Relaxed structures from a DFT study of Si on Hf's site near the interface of Hf0.5Zr0.5O2/SiO2 on Si(001)

They can include metastable forms and reference structures, such as a clean host or a free molecule. Learned potentials proposed many of the starting structures, and made any amorphous part.

A periodic cell (H4Hf16O130Si123Zr16), relaxed in r2SCAN:
289
Lattice="10.8885 0 0 0 10.8885 0 1.0861 -0.355 38.0228" pbc="T T T"
O 2.849 2.749 0.15
O 8.318 8.125 0.204
Si 4.027 3.877 0.288
Si 9.452 9.291 0.275
Si 1.588 1.753 0.427
Si 2.008 7.079 0.391
Si 4.112 9.415 0.432
Si 7.197 6.985 0.495
Si 7.507 1.814 0.575
Si 9.181 3.592 0.609
Si 0.239 8.169 1.549
Si 2.827 0.073 1.623
Si 8.477 0.037 1.727
Si 5.67 2.8 1.655
Si 3.026 5.481 1.728
Si 8.306 5.399 1.798
Si 5.636 8.21 1.751
Si 0.099 2.781 1.865
Si 4.272 1.396 2.985
Si 9.784 6.808 3.002
Si 1.532 9.547 3.005
Si 1.561 4.173 3.08
Si 4.345 6.816 3.136
Si 7.034 9.585 3.059
Si 9.784 1.308 3.204
Si 6.928 4.116 3.163
Si 5.627 0.038 4.394
Si 8.348 2.717 4.45
Si 2.928 2.752 4.387
Si 0.213 5.503 4.449
Si 2.913 8.201 4.392
Si 8.405 8.177 4.38
Si 0.259 -0.04 4.501
Si 5.647 5.477 4.541
Si 1.608 1.38 5.799
Si 6.982 1.37 5.793
Si 4.254 4.091 5.812
Si 9.734 4.1 5.785
Si 7.06 6.843 5.815
Si 1.571 6.856 5.791
Si 4.285 9.55 5.773
Si 9.74 9.507 5.804
Si 8.366 0.003 7.124
Si 0.213 2.733 7.144
Si 2.913 5.481 7.145
Si 5.662 8.195 7.149
Si 2.95 0.021 7.171
Si 5.636 2.735 7.15
Si 8.392 5.455 7.176
Si 0.209 8.167 7.174
Si 4.315 1.379 8.534
Si 9.716 1.366 8.494
Si 1.566 4.12 8.499
Si 6.999 4.085 8.513
Si 4.299 6.811 8.511
Si 9.749 6.811 8.546
Si 1.572 9.531 8.517
Si 7.035 9.546 8.512
Si 11.055 -0.02 9.848
Si 2.956 2.786 9.845
Si 5.703 0.024 9.873
Si 8.344 2.711 9.873
Si 5.651 5.443 9.885
Si 11.1 5.442 9.893
Si 2.953 8.18 9.877
Si 8.37 8.172 9.891
Si 1.558 1.39 11.085
Si 9.684 4.093 11.212
Si 1.585 6.811 11.233
Si 7.005 6.803 11.248
Si 4.374 9.533 11.206
Si 7.021 1.356 11.307
Si 4.32 4.091 11.292
Si 9.701 9.532 11.284
Si 2.994 0.105 12.387
Si 11.048 2.66 12.45
Si 2.958 5.489 12.619
Si 8.353 5.454 12.623
Si 5.697 8.169 12.647
Si 11.104 8.162 12.59
Si 8.319 -0.045 12.716
Si 5.677 2.719 12.695
Si 1.515 4.029 13.743
Si 1.695 9.61 13.687
Si 9.769 1.328 13.943
Si 4.268 1.307 13.971
Si 9.744 6.818 13.988
Si 4.279 6.872 14.041
Si 7.036 4.087 14.078
Si 7.001 9.475 14.188
Si 0.559 0.164 15.098
Si 2.596 2.503 15.109
Si 10.935 5.168 15.126
Si 3.275 8.716 15.153
Si 8.734 2.932 15.289
Si 5.875 5.736 15.338
Si 5.07 10.369 15.257
Si 8.244 7.853 15.518
O 1.55 1.353 15.649
O 9.845 4.068 15.738
O 7.06 6.765 15.789
H 0.833 5.784 16.216
O 3.008 3.373 16.423
O 11.119 10.115 16.409
O 8.222 2.166 16.65
O 2.414 8.487 16.561
H 5.324 -0.11 16.67
O 5.179 5.348 16.759
O 8.864 8.095 17.036
Si 1.246 9.278 17.377
Si 2.601 3.426 17.99
O 6.505 3.491 18.025
O 10.01 5.942 18.093
Si 7.926 2.718 18.15
O 1.099 4.052 18.172
Si 5.364 4.628 18.183
O 11.229 8.247 18.219
Si 9.782 7.535 18.264
O 1.994 10.283 18.375
O 2.664 1.922 18.542
O 9.284 3.502 18.585
O 3.864 4.211 18.669
Si 10.532 4.546 18.752
O 7.604 1.568 19.228
Si 2.037 0.681 19.328
O 6.006 5.581 19.334
O 9.098 7.855 19.728
O 11.407 1.142 19.754
O 6.769 10.075 19.98
O 10.755 4.795 20.326
Si 7.601 0.503 20.425
O 2.895 0.302 20.63
O 9.168 0.245 20.777
Si 6.445 5.146 20.849
Si 10.551 1.007 21.101
O 7.881 4.465 21.098
Hf 5.982 8.618 21.084
O 4.149 7.921 21.304
Si 9.213 8.054 21.345
O 5.324 4.163 21.463
O 6.452 6.603 21.566
O 3.09 2.88 21.651
O 3.065 5.571 21.71
O 6.947 1.073 21.84
O 10.215 2.392 21.924
Zr 9.743 4.462 21.939
O 10.312 9.046 21.884
O 7.794 8.561 22.039
Si 3.847 4.205 22.088
O 9.364 6.623 22.14
Si 3.094 7.113 22.22
O 1.675 7.819 22.158
O 0.644 0.366 22.267
Hf 2.89 1.036 22.447
O 5.274 10.002 22.367
Si 6.077 0.415 23.026
Zr 0.831 9.262 23.242
O 11.283 4.803 23.308
Zr 7.581 6.721 23.421
O 4.771 1.354 23.475
O 2.785 10.083 23.575
O 1.757 2.082 23.735
O 3.828 4.286 23.782
O 6.417 5.062 23.836
O 3.532 7.146 23.858
Hf 10.6 1.677 24.021
O 8.817 5.03 23.987
O 8.744 2.306 24.171
O 5.922 7.71 24.255
O 6.69 10.479 24.284
Zr 4.54 9.241 24.353
Hf 1.858 3.991 24.488
O 10.773 -0.173 24.753
Zr 10.376 6.127 24.815
O 11.535 7.891 24.767
O 8.757 7.569 24.859
Zr 7.517 3.622 25.022
Hf 4.996 5.911 25.002
O 11.105 3.059 25.449
O 6.561 1.825 25.561
Zr 4.554 2.241 25.67
O 1.292 5.547 25.663
O 4.707 -0.124 25.791
O 5.486 4.043 25.983
O 2.737 3.091 26.08
O 3.587 8.694 26.108
Hf 2.086 7.339 26.234
O 6.675 6.304 26.332
Zr 6.877 -0.08 26.411
O 8.662 9.812 26.443
O 3.699 6.028 26.537
O 9.726 6.027 26.679
O 1.606 0.752 26.845
Hf 8.259 7.679 26.841
Hf 10.559 10.44 26.804
O 7.963 3.8 26.957
O 1.271 9.141 27.046
O 10.011 1.445 27.152
Zr 3.116 10.454 27.207
Hf 0.993 2.683 27.346
O 4.357 1.434 27.53
O 6.534 8.932 27.465
Zr 6.495 4.997 27.935
O 7.194 1.14 28.054
O 9.908 7.968 28.096
O 1.884 6.915 28.219
O 10.353 3.908 28.286
Hf 8.822 2.49 28.378
O 2.21 3.843 28.488
O 4.888 3.904 28.646
Zr 3.408 5.523 28.642
O 7.979 6.233 28.637
Hf 9.904 5.854 28.824
O 5.193 6.592 28.855
O 10.583 10.371 28.921
Zr 11.621 8.538 29.115
O 2.698 9.743 29.089
Zr 5.539 1.965 29.167
Hf 5.814 8.485 29.348
O 0.972 1.846 29.419
O 7.264 3.445 29.429
O 5.303 10.542 29.504
O 3.752 1.561 30.098
O 10.977 6.931 30.218
O 9.223 1.876 30.285
Hf 2.352 2.997 30.337
O 7.397 8.341 30.395
O 2.935 5.142 30.521
Zr 10.841 0.513 30.663
Hf 3.644 10.43 30.667
O 9.501 4.686 30.816
O 4.527 8.597 30.989
O 11.664 9.379 31.018
O 5.806 2.565 31.316
Zr 7.869 3.26 31.448
O 1.924 0.871 31.711
O 1.006 3.715 31.719
Si 10.531 4.528 32.041
Si 7.67 8.467 31.983
O 7.056 4.975 32.143
O 3.446 3.383 32.223
O 2.38 7.252 32.32
O 9.117 7.892 32.294
Hf 11.1 7.878 32.26
O 9.836 0.159 32.388
O 7.41 10.006 32.393
Si 4.808 2.616 32.601
Zr 2.478 5.212 32.587
O 7.757 1.747 32.717
O 11.183 5.832 32.731
O 6.479 7.627 32.795
O 3.18 9.855 32.793
Si 8.36 0.288 33.019
O 4.25 1.117 32.966
Hf 4.055 7.978 33.013
Si 2.721 0.494 33.097
O 4.719 5.977 33.056
O 9.741 3.61 33.157
Si 6.37 5.983 33.166
O 5.425 3.327 33.938
O 11.168 8.758 34.031
O 1.914 0.797 34.426
O 2.413 5.263 34.545
O 8.213 0.098 34.639
O 7.187 5.89 34.578
Si 9.963 3.464 34.812
O 3.417 7.677 34.891
O 11.492 2.91 35.158
O 9.256 7.497 35.346
O 8.771 2.537 35.352
O 3.466 2.575 35.424
O 9.624 4.94 35.37
Si 1.938 1.986 35.54
Si 5.094 2.83 35.468
Si 2.449 6.532 35.548
Si 10.742 8.187 35.47
O 6.176 1.604 35.64
Si 8.477 6.092 35.557
Si 7.788 1.274 35.661
O 11.831 7.056 35.853
O 5.422 3.846 36.706
O 10.782 9.279 36.704
O 1.85 1.302 37.008
O 2.884 5.945 37.001
O 7.853 6.024 37.058
O 8.152 0.805 37.155
H 5.849 9.63 37.245
H 10.756 3.658 37.303
O 4.111 7.928 37.983

A periodic cell (H4Hf16O130Si123Zr16), relaxed in r2SCAN:
289
Lattice="10.8885 0 0 0 10.8885 0 1.0861 -0.355 38.0228" pbc="T T T"
O 2.873 2.742 0.154
O 8.333 8.13 0.234
Si 4.05 3.868 0.312
Si 9.486 9.274 0.304
Si 1.618 1.732 0.415
Si 2.028 7.043 0.409
Si 4.121 9.388 0.423
Si 7.234 6.97 0.529
Si 7.532 1.801 0.581
Si 9.199 3.583 0.609
Si 2.848 0.057 1.617
Si 0.262 8.144 1.565
Si 8.499 0.029 1.737
Si 5.692 2.785 1.661
Si 5.648 8.197 1.749
Si 0.12 2.764 1.848
Si 8.337 5.384 1.821
Si 3.049 5.465 1.754
Si 4.283 1.386 2.982
Si 9.801 6.8 3.019
Si 1.546 9.541 3.004
Si 1.565 4.16 3.079
Si 4.358 6.817 3.146
Si 7.04 9.58 3.055
Si 9.798 1.31 3.203
Si 6.939 4.108 3.169
Si 5.634 0.034 4.39
Si 2.933 2.743 4.38
Si 8.357 2.715 4.449
Si 2.921 8.202 4.394
Si 8.408 8.174 4.376
Si 0.267 -0.043 4.495
Si 0.224 5.493 4.455
Si 5.656 5.474 4.542
Si 1.607 1.382 5.793
Si 6.982 1.374 5.785
Si 4.25 4.093 5.801
Si 9.732 4.103 5.785
Si 7.059 6.848 5.811
Si 1.572 6.86 5.786
Si 9.738 9.513 5.794
Si 4.285 9.556 5.77
Si 8.362 0.009 7.112
Si 0.21 2.737 7.134
Si 5.63 2.741 7.136
Si 2.91 5.486 7.133
Si 5.657 8.201 7.14
Si 2.945 0.028 7.163
Si 8.388 5.461 7.169
Si 11.09 8.173 7.161
Si 4.303 1.393 8.521
Si 9.704 1.379 8.479
Si 1.553 4.134 8.483
Si 6.982 4.099 8.497
Si 4.285 6.824 8.496
Si 9.735 6.827 8.534
Si 1.558 9.543 8.501
Si 7.024 9.56 8.496
Si 11.039 -0.006 9.828
Si 2.941 2.805 9.827
Si 5.686 0.037 9.853
Si 8.325 2.726 9.851
Si 5.632 5.459 9.867
Si 11.084 5.46 9.873
Si 2.934 8.192 9.858
Si 8.351 8.189 9.875
Si 1.537 1.412 11.059
Si 9.654 4.121 11.183
Si 1.561 6.83 11.214
Si 6.972 6.831 11.226
Si 4.349 9.55 11.181
Si 6.995 1.377 11.281
Si 4.295 4.118 11.274
Si 9.679 9.555 11.261
Si 2.971 0.125 12.356
Si 11.02 2.69 12.409
Si 2.932 5.518 12.605
Si 8.319 5.486 12.59
Si 5.655 8.19 12.629
Si 11.078 8.184 12.565
Si 8.29 -0.021 12.684
Si 5.65 2.744 12.665
Si 1.474 4.059 13.709
Si 1.662 9.641 13.655
Si 4.236 1.338 13.936
Si 9.728 1.373 13.893
Si 6.987 4.134 14.039
Si 4.226 6.914 14.041
Si 9.697 6.856 13.955
Si 6.958 9.51 14.15
Si 0.507 0.202 15.039
Si 2.554 2.526 15.064
Si 10.894 5.21 15.082
Si 8.689 2.985 15.224
Si 3.236 8.783 15.15
Si 5.042 10.415 15.23
Si 5.819 5.766 15.328
Si 8.182 7.893 15.474
O 1.511 1.374 15.61
O 9.808 4.106 15.696
O 7.016 6.79 15.749
H 0.791 5.849 16.159
O 11.019 10.134 16.321
O 2.982 3.404 16.367
H 5.305 -0.062 16.64
O 8.144 2.22 16.568
O 2.389 8.626 16.577
O 5.133 5.383 16.753
O 8.776 8.167 16.992
Si 1.135 9.339 17.334
Si 2.507 3.502 17.911
O 6.42 3.506 18.008
O 1.012 4.158 18.022
O 9.882 5.974 18.003
Si 7.849 2.749 18.073
O 11.159 8.237 18.122
Si 5.294 4.66 18.183
Si 9.694 7.568 18.198
O 1.718 10.391 18.387
O 2.435 2.011 18.481
O 9.195 3.542 18.525
O 3.776 4.241 18.634
Si 10.445 4.59 18.645
O 7.577 1.536 19.093
Si 1.767 0.814 19.297
O 5.932 5.607 19.33
O 9.048 7.876 19.678
O 11.171 1.312 19.799
O 10.726 4.815 20.212
O 6.569 10.286 20.285
Si 7.49 0.721 20.465
O 2.625 0.494 20.594
O 9.006 0.312 20.864
Si 6.377 5.312 20.869
Si 10.356 1.119 21.172
O 7.842 4.683 21.154
Si 9.338 8.095 21.266
O 5.271 4.244 21.462
O 6.396 6.818 21.518
Hf 6.139 8.927 21.62
O 10.514 9.083 21.595
O 6.975 1.6 21.746
O 3.48 6.023 21.773
Zr 9.768 4.573 21.87
O 10.045 2.497 22.023
O 2.662 3.433 22.112
O 9.48 6.688 22.105
O 4.241 8.572 22.121
O 8.039 8.637 22.146
Si 3.864 4.5 22.2
O 1.683 7.822 22.284
O 11.273 0.453 22.357
Hf 2.621 1.106 22.442
O 4.479 1.544 22.54
Si 3.174 7.405 22.534
Si 5.972 1.209 22.952
O 5.968 10.439 23.051
O 11.329 4.901 23.227
Zr 0.741 9.306 23.244
Zr 7.692 6.764 23.401
O 2.597 10.165 23.402
O 6.467 5.17 23.751
O 1.604 2.015 23.899
O 3.901 4.621 23.881
O 8.883 4.998 23.967
Hf 10.487 1.663 24.138
O 5.998 7.794 24.103
Hf 1.911 3.96 24.247
O 3.469 7.332 24.193
O 6.099 2.056 24.357
O 8.634 2.166 24.364
Zr 4.536 9.483 24.403
O 10.669 -0.214 24.829
Zr 10.506 6.068 24.844
O 11.563 7.899 24.793
Zr 7.511 3.678 24.895
O 8.877 7.529 24.872
Hf 5.104 6.035 24.993
O 3.763 0.473 25.271
O 11.062 3.251 25.422
O 1.507 5.569 25.551
O 5.988 10.165 25.654
Zr 4.542 2.286 25.887
O 5.634 4.071 25.938
O 2.782 3.117 26.014
Hf 2.215 7.395 26.154
O 3.689 8.871 26.205
O 6.842 6.249 26.256
O 3.898 6.134 26.615
O 9.889 5.984 26.723
O 8.639 9.72 26.805
O 7.959 3.626 26.897
Hf 8.426 7.562 26.878
Hf 10.525 10.461 26.883
O 1.497 0.839 26.952
O 1.283 9.172 27.039
O 10.004 1.502 27.14
Zr 3.062 10.574 27.1
Hf 0.964 2.771 27.252
Zr 6.721 10.347 27.377
O 4.763 1.065 27.522
Zr 6.574 4.923 27.821
O 6.72 8.385 27.806
O 1.964 6.899 28.185
O 10.015 7.878 28.215
O 7.306 1.192 28.318
O 10.429 3.933 28.329
Hf 8.905 2.537 28.439
O 4.926 3.679 28.375
O 2.297 3.726 28.475
Zr 3.386 5.44 28.568
O 8.077 6.108 28.601
Hf 10.008 5.856 28.917
O 5.269 6.225 29.011
O 10.607 10.355 28.983
Zr 11.719 8.535 29.142
O 2.717 9.783 29.097
Zr 5.679 2.087 29.255
O 5.485 10.128 29.344
O 0.973 1.854 29.487
O 7.327 3.543 29.47
Hf 5.924 8.023 29.603
O 3.913 1.453 30.055
O 11.136 6.917 30.297
O 9.275 1.925 30.36
Hf 2.421 2.886 30.364
O 3.031 5.035 30.497
O 7.54 8.038 30.605
Hf 3.826 10.302 30.572
Zr 10.911 0.503 30.71
O 9.589 4.714 30.856
O 4.568 8.435 31.056
O 11.71 9.376 31.066
O 5.871 2.648 31.346
Zr 7.964 3.293 31.501
O 2.047 0.888 31.683
O 1.088 3.697 31.725
Si 10.625 4.514 32.07
O 7.156 5.021 32.194
Si 7.788 8.403 32.151
O 3.5 3.327 32.264
Hf 11.214 7.863 32.312
O 2.462 7.229 32.377
O 7.516 9.984 32.356
O 9.909 0.205 32.452
O 9.239 7.875 32.501
Zr 2.561 5.183 32.574
O 7.771 1.738 32.727
Si 4.892 2.625 32.65
O 3.313 9.85 32.735
O 11.283 5.8 32.778
Si 8.411 0.293 33.029
O 4.393 1.108 32.995
O 6.559 7.646 32.997
Si 2.859 0.491 33.051
O 4.798 5.969 33.088
Hf 4.113 7.959 33.121
O 9.803 3.586 33.16
Si 6.443 5.972 33.254
O 5.498 3.358 33.975
O 11.303 8.726 34.097
O 2.036 0.772 34.382
O 2.494 5.221 34.543
O 8.216 0.073 34.641
O 7.25 5.819 34.658
Si 10.031 3.424 34.819
O 3.452 7.636 34.966
O 11.556 2.858 35.143
O 8.831 2.498 35.344
O 3.527 2.566 35.43
O 9.703 4.898 35.386
O 9.327 7.459 35.387
Si 2.012 1.943 35.516
Si 5.147 2.839 35.497
Si 10.818 8.143 35.51
Si 8.559 6.048 35.603
Si 2.487 6.459 35.582
Si 7.827 1.255 35.669
O 6.223 1.609 35.661
O 11.872 6.978 35.898
O 5.461 3.851 36.737
O 10.85 9.24 36.736
O 1.91 1.256 36.982
O 2.923 5.872 37.034
O 7.935 5.971 37.1
O 8.192 0.784 37.16
H 5.851 9.596 37.228
H 10.767 3.649 37.3
O 4.117 7.9 37.986

A periodic cell (H4Hf16O130Si123Zr16, charge -1, net moment 1 μB), relaxed in r2SCAN:
289
Lattice="10.8885 0 0 0 10.8885 0 1.0861 -0.355 38.0228" pbc="T T T"
O 2.85 2.75 0.138
O 8.312 8.121 0.214
Si 4.027 3.875 0.322
Si 9.456 9.276 0.319
Si 1.6 1.74 0.435
Si 2.006 7.059 0.431
Si 4.102 9.395 0.449
Si 7.204 6.974 0.541
Si 7.506 1.805 0.616
Si 9.174 3.583 0.635
Si 2.827 0.066 1.635
Si 0.238 8.156 1.582
Si 5.666 2.797 1.68
Si 8.479 0.029 1.758
Si 8.311 5.392 1.833
Si 3.028 5.473 1.765
Si 5.63 8.203 1.77
Si 0.103 2.769 1.866
Si 4.262 1.395 3.003
Si 9.779 6.806 3.035
Si 1.526 9.55 3.023
Si 1.549 4.166 3.098
Si 7.024 9.583 3.08
Si 9.783 1.311 3.222
Si 6.916 4.118 3.188
Si 4.339 6.821 3.164
Si 5.617 0.042 4.404
Si 2.917 2.752 4.397
Si 2.903 8.209 4.401
Si 8.395 8.179 4.394
Si 0.254 -0.036 4.512
Si 8.34 2.72 4.453
Si 0.206 5.501 4.466
Si 5.638 5.484 4.558
Si 1.595 1.389 5.81
Si 6.971 1.381 5.796
Si 4.237 4.098 5.819
Si 9.716 4.106 5.793
Si 1.56 6.867 5.797
Si 7.047 6.854 5.828
Si 9.728 9.517 5.81
Si 4.269 9.56 5.781
Si 8.352 0.017 7.115
Si 5.622 2.745 7.141
Si 11.085 2.745 7.138
Si 2.899 5.495 7.138
Si 5.644 8.209 7.144
Si 2.935 0.033 7.17
Si 8.378 5.465 7.173
Si 11.082 8.178 7.168
Si 4.296 1.397 8.526
Si 9.694 1.387 8.485
Si 1.543 4.141 8.486
Si 6.975 4.102 8.502
Si 4.276 6.831 8.503
Si 9.728 6.831 8.537
Si 1.552 9.547 8.51
Si 7.016 9.566 8.498
Si 11.031 0.002 9.823
Si 2.934 2.811 9.817
Si 5.682 0.041 9.851
Si 8.319 2.734 9.851
Si 5.628 5.465 9.862
Si 11.078 5.466 9.87
Si 2.931 8.2 9.858
Si 8.347 8.196 9.866
Si 1.534 1.419 11.053
Si 9.652 4.127 11.182
Si 1.558 6.836 11.211
Si 6.976 6.834 11.218
Si 4.351 9.553 11.182
Si 6.992 1.382 11.28
Si 4.293 4.118 11.266
Si 9.671 9.562 11.256
Si 2.973 0.137 12.341
Si 11.018 2.693 12.396
Si 2.933 5.517 12.588
Si 8.325 5.495 12.58
Si 5.662 8.191 12.615
Si 11.073 8.194 12.553
Si 8.288 -0.016 12.678
Si 5.647 2.748 12.657
Si 1.665 9.649 13.636
Si 1.474 4.063 13.696
Si 4.23 1.346 13.932
Si 9.733 1.375 13.886
Si 6.999 4.135 14.025
Si 4.238 6.907 14.018
Si 9.7 6.868 13.954
Si 6.958 9.51 14.145
Si 0.515 0.207 15.026
Si 2.549 2.536 15.058
Si 10.901 5.218 15.069
Si 3.235 8.763 15.111
Si 8.706 2.996 15.212
Si 5.029 10.407 15.211
Si 5.836 5.767 15.306
Si 8.185 7.9 15.476
O 1.509 1.382 15.612
O 9.818 4.117 15.701
O 7.021 6.795 15.761
H 0.798 5.843 16.157
O 11.036 10.137 16.319
O 2.966 3.418 16.37
O 2.369 8.552 16.528
H 5.29 -0.078 16.626
O 8.176 2.243 16.577
O 5.16 5.357 16.736
O 8.773 8.174 17.01
Si 1.158 9.315 17.298
Si 2.525 3.506 17.92
O 6.456 3.508 18.049
O 9.891 5.993 18.024
Si 7.892 2.761 18.079
O 1.039 4.178 18.082
O 11.161 8.266 18.142
Si 5.321 4.659 18.17
Si 9.699 7.588 18.212
O 1.829 10.349 18.323
O 2.445 2.007 18.473
O 9.235 3.548 18.566
O 3.81 4.233 18.631
Si 10.468 4.622 18.676
O 7.623 1.531 19.089
Si 1.843 0.756 19.25
O 5.958 5.626 19.313
O 9.068 7.893 19.709
O 11.216 1.162 19.764
O 10.731 4.893 20.245
O 6.594 10.254 20.227
O 2.754 0.439 20.527
Si 7.462 0.719 20.45
Si 6.41 5.305 20.844
O 8.969 0.385 20.962
Si 10.39 1.118 21.139
O 7.879 4.698 21.154
Si 9.326 8.121 21.303
O 5.321 4.254 21.45
O 6.399 6.801 21.515
Hf 6.098 8.897 21.545
O 2.883 3.196 21.602
O 6.758 1.575 21.671
O 3.374 5.917 21.744
O 10.469 9.144 21.658
O 10.147 2.54 21.915
Zr 9.791 4.59 21.899
Si 3.835 4.385 22.062
O 4.226 8.45 22.096
O 7.982 8.641 22.14
O 9.488 6.726 22.16
O 11.357 0.492 22.323
Hf 2.648 1.229 22.307
O 1.657 7.807 22.275
Si 3.13 7.313 22.509
Si 5.97 1.159 23.014
O 5.853 10.398 22.956
O 4.415 1.606 23.152
Zr 0.81 9.356 23.228
O 11.341 4.908 23.319
O 2.657 10.198 23.312
Zr 7.628 6.76 23.4
O 1.645 2.249 23.697
O 6.437 5.113 23.749
O 3.804 4.44 23.767
O 8.856 5.07 23.972
Hf 10.605 1.711 24.096
O 5.93 7.723 24.141
O 8.801 2.342 24.23
O 3.405 7.229 24.179
O 6.384 1.919 24.403
Zr 4.458 9.428 24.395
Hf 1.875 4.072 24.518
O 10.778 -0.144 24.838
Zr 10.446 6.193 24.812
O 11.578 7.965 24.803
Zr 7.537 3.685 24.908
O 8.813 7.593 24.858
Hf 5.057 5.94 24.982
O 3.607 0.299 25.373
Zr 4.488 2.159 25.531
O 11.135 3.125 25.521
O 5.964 10.197 25.532
O 1.356 5.62 25.716
O 5.575 3.958 25.904
O 2.798 3.054 26.066
O 6.787 6.202 26.241
Hf 2.203 7.421 26.211
O 3.751 8.794 26.275
O 3.823 6.025 26.582
O 9.768 5.957 26.663
O 8.664 9.74 26.742
O 7.92 3.582 26.914
Hf 8.387 7.568 26.863
Hf 10.58 10.438 26.884
O 1.594 0.762 27.148
O 1.307 9.139 27.083
O 10.026 1.454 27.203
Zr 6.74 10.389 27.248
O 4.876 1.222 27.334
Zr 3.228 10.53 27.264
Hf 0.99 2.663 27.367
O 6.72 8.443 27.74
Zr 6.544 4.91 27.826
O 1.988 6.921 28.237
O 9.992 7.838 28.166
O 10.397 3.906 28.339
O 7.301 1.116 28.396
Hf 8.884 2.498 28.453
O 2.276 3.715 28.521
O 4.903 3.795 28.492
Zr 3.373 5.434 28.602
O 8.024 6.11 28.61
Hf 9.95 5.819 28.899
O 5.219 6.313 28.972
O 5.131 10.082 28.984
O 10.54 10.321 28.993
Zr 5.634 2.11 29.169
Zr 11.651 8.502 29.174
O 2.53 9.766 29.231
O 0.927 1.853 29.54
O 7.308 3.522 29.459
Hf 5.811 8.12 29.502
O 3.868 1.434 29.956
O 11.063 6.869 30.288
O 9.237 1.897 30.377
Hf 2.397 2.886 30.395
O 2.998 5.027 30.528
O 7.428 8.185 30.524
Hf 3.681 10.345 30.617
Zr 10.845 0.47 30.718
O 9.549 4.678 30.864
O 4.59 8.574 31.073
O 11.582 9.343 31.105
O 5.824 2.601 31.321
Zr 7.912 3.266 31.5
O 2.057 0.841 31.668
O 1.057 3.672 31.755
Si 10.583 4.484 32.082
Si 7.708 8.42 32.091
O 7.101 4.994 32.185
O 3.472 3.296 32.273
O 2.429 7.215 32.349
Hf 11.126 7.826 32.332
O 9.147 7.837 32.42
O 7.47 9.99 32.388
O 9.866 0.215 32.475
Si 4.871 2.592 32.646
Zr 2.53 5.17 32.598
O 7.721 1.733 32.747
O 11.242 5.775 32.787
O 3.219 9.825 32.784
O 6.498 7.63 32.933
O 4.361 1.068 32.981
Si 8.369 0.293 33.06
Si 2.818 0.475 33.087
O 4.75 5.953 33.084
Hf 4.071 7.951 33.109
O 9.76 3.569 33.176
Si 6.399 5.964 33.236
O 5.469 3.327 33.971
O 11.212 8.724 34.088
O 1.974 0.802 34.386
O 2.462 5.229 34.56
O 7.202 5.838 34.643
O 8.185 0.074 34.67
Si 9.985 3.427 34.841
O 3.416 7.642 34.953
O 11.517 2.877 35.161
O 8.79 2.497 35.364
O 3.493 2.57 35.42
O 9.645 4.905 35.387
O 9.273 7.462 35.38
Si 1.973 1.962 35.538
Si 5.115 2.834 35.508
Si 10.761 8.148 35.521
Si 8.502 6.056 35.611
Si 2.453 6.474 35.595
Si 7.791 1.253 35.704
O 6.185 1.599 35.675
O 11.831 6.987 35.877
O 5.434 3.856 36.733
O 10.813 9.244 36.74
O 1.885 1.264 36.993
O 2.886 5.898 37.044
O 7.88 5.985 37.104
O 8.159 0.787 37.19
H 10.728 3.643 37.318
H 5.831 9.603 37.252
O 4.1 7.908 37.991
